Calculations on a Ru3Sc/a-ZrO2 stack with r2SCAN meta-GGA (remark: a learned potential made the glass) yield a work function of the separated electrode of 3.332 eV and an unrelaxed work of separation of 3.672 J m-2.
With r2SCAN meta-GGA, we obtain for a Nb3Mo/a-ZrO2 stack (remark: a learned potential made the glass) a work function of the separated electrode of 3.883 eV and an unrelaxed work of separation of 3.282 J m-2.